Computed values

Within GGA-PBEsol, a neutral Mg vacancy (V_Mg) in LiMgCl₂Br (space group P2₁/m) (30-atom cell, from the pure elements) is found to have a ΔEf of 6.76 eV.
Within LDA, a neutral Ge vacancy (site 6 of 6) in Ge8S3Se5 (space group P1) (32-atom cell, from the pure elements) (remark: doubtful: it includes the strain energy of another functional's geometry) is found to have a ΔEf of 1.71 eV.
Within LDA, a neutral Sn vacancy (V_Sn) (next to 6 Cu and 2 Ni) in AgCuNiSn intermetallic (space group R3̄m) (32-atom cell, from the pure elements) (remark: doubtful: it includes the strain energy of another functional's geometry) is found to have a ΔEf of 1.10 eV.
Within MS-PBEl, a neutral Al vacancy (V_Al) (next to 8 Al and 4 W) in W₂RhAl₅ intermetallic (space group P4/mmm) (32-atom cell, from the pure elements) (remark: doubtful: it includes the strain energy of another functional's geometry) is found to have a ΔEf of 1.92 eV.